DFT results

| Crystal | Space group | System | Functional | Energy relative to the P1 ordering with 58% unlike pairs [meV per atom] |
|---|---|---|---|---|
| Fe2Si8As3P5 | P1 | P1 order with 42% unlike pairs | r2SCAN | 0.050 |